First-principles data

* LaIn<sub>2</sub>BiSe<sub>4</sub> (P2/m), As<sub>Se</sub> defect (next to 2 Bi, 3 In and 1 La), 1/16 substitution: DFT (PBEsol) (remark: doubtful) net spin moment of the cell 0.325 μB, largest spin moment on one atom 0.077 μB
* Co<sub>5</sub>B<sub>2</sub>P (Fmmm), Fe<sub>Co</sub> defect (4-fold site), 1/20 substitution: HSE06 hybrid DFT (remark: doubtful: the cells may be in different spin or electronic states, so their differences needn't come from the stated change) net spin moment of the cell 27.46 μB
* CaP<sub>4</sub> (P2<sub>1</sub>/c), Vac<sub>P</sub><sup>0</sup> defect (3-fold site), 30-site supercell: DFT (PBEsol) (remark: doubtful: the moment doesn't fit the electron count, so bands are partly filled on this k-mesh) net spin moment of the cell 0.555 μB, largest spin moment on one atom 0.116 μB
* Sr<sub>4</sub>HfCoO<sub>8</sub> (Cmmm), Vac<sub>Sr</sub><sup>0</sup> defect (site 2 of 2), 28-site supercell: AK13 net spin moment of the cell 4 μB, largest spin moment on one atom 1.330 μB
* brownmillerite-type C2A, Pd<sub>Ca</sub> defect, 1/8 substitution: TASK net spin moment of the cell 1.996 μB, largest spin moment on one atom 1.352 μB
* silicon(IV) oxide (SiO<sub>2</sub>) (P1), Sb<sub>Si</sub> defect (site 1 of 4), 1/16 substitution: DFT (PBEsol) net spin moment of the cell 1 μB, largest spin moment on one atom 0.195 μB
* lutetium vanadate (LuVO<sub>4</sub>) (Cmcm), Ti<sub>V</sub> defect, 1/6 substitution: DFT (PBEsol) net spin moment of the cell 0.948 μB, largest spin moment on one atom 0.177 μB
* Mg<sub>3</sub>Cd<sub>2</sub>ZnSe<sub>6</sub> (P3m1), Bi<sub>Se</sub> defect (next to 1 Mg and 3 Zn), 1/24 substitution: r2SCAN meta-GGA (remark: doubtful: the moment doesn't fit the electron count, so bands are partly filled on this k-mesh) net spin moment of the cell 0.778 μB, largest spin moment on one atom 0.223 μB
* Sr<sub>2</sub>TlInI<sub>6</sub> (R3), Vac<sub>I</sub><sup>0</sup> defect (site 1 of 2), 30-site supercell: r2SCAN meta-GGA net spin moment of the cell 1 μB, largest spin moment on one atom 0.122 μB
* gurimite (barium orthovanadate), H<sub>O</sub> defect (5-fold site), 1/16 substitution: r2SCAN+D3(BJ) net spin moment of the cell 1 μB, largest spin moment on one atom 0.663 μB
* chalcopyrite copper thiogallate, Ge<sub>S</sub> defect, 1/16 substitution: TASK (remark: doubtful) net spin moment of the cell 0.222 μB, largest spin moment on one atom 0.036 μB
* CeIrAlH<sub>2</sub> (P6<sub>3</sub>/mmc), F<sub>H</sub> defect, 1/12 substitution: r2SCAN meta-GGA (remark: doubtful) net spin moment of the cell 7.376 μB
* Al<sub>2</sub>SnWO<sub>8</sub> (Cm), Al<sub>i</sub><sup>0</sup> defect, 36-site supercell: DFT (PBEsol) (remark: doubtful) net spin moment of the cell 1 μB, largest spin moment on one atom 0.216 μB
* Cs<sub>2</sub>GeI<sub>4</sub> (I4/mmm), I<sub>Ge</sub><sup>0</sup> defect, 35-site supercell: r2SCANh (remark: doubtful) net spin moment of the cell 3 μB
* Ba<sub>2</sub>HgS<sub>3</sub> (Pnma), Sb<sub>S</sub> defect (site 1 of 3), 1/24 substitution: DFT (PBEsol) net spin moment of the cell 1 μB, largest spin moment on one atom 0.313 μB
* wurtzite ZnSe (P63mc), Ta substituting for Zn, 12.5% Ta: r2SCAN+rVV10 net spin moment of the cell 2.969 μB, largest spin moment on one atom 1.521 μB